DFT results

NaCuS2 (sodium copper sulfide) [Cccm, orthorhombic]
functional: r²SCAN
shear modulus: 25 GPa
Young's modulus: 63 GPa

Sc4AsS3 [I4/mmm]
functional: r²SCAN
density: 3.95 g/cm³
energy above competing phases: 9 meV/atom
cohesive energy: 5.47 eV/atom
states at Fermi level: 0.45 per eV per atom